Simulation summary

When a (001) thin film of iridium nickel oxide IrNiO4 (about 10 Å thick (on the ordered crystal's own axes)) is calculated with PBEsol, the work function Φ is 6.03 eV.
We ran mBEEF on the (001) surface of YPdGe2 (Cmcm) (6.4 Å film) and found that its work function Φ is 4.13 eV.
We ran PBEsol on a (11-20)-oriented intermetallic TaNiCu surface (P-6m2) (4.1 Å film) and found that its work function Φ is 4.77 eV.
When a (101)-oriented intermetallic Nb2Co2In surface (P4/mbm) (4.2 Å film) is calculated with BLYP, the work function Φ is 3.05 eV.
When the (001) surface of MgGaAs (C2) (15.0 Å film) is calculated with r²SCAN (remark: doubtful: the cell's symmetry or starting geometry may have kept it from a lower structure), the work function Φ is 3.27 eV.
We ran r²SCAN on the (100) face of samarium titanium germanide SmTiGe (I4/mmm) (4.0 Å film) (remark: doubtful: the cell isn't fully relaxed) and found that its work function Φ is 2.99 eV.
We ran LDA on the (101) surface of Nb2Ni (I4/mcm) (11.4 Å film) and found that its work function Φ is 4.38 eV.
When the (11-20) face of vanadium molybdenum gallium carbide VMo3Ga2C2 (P3m1) (4.5 Å film) is calculated with LDA, the work function Φ is 4.40 eV.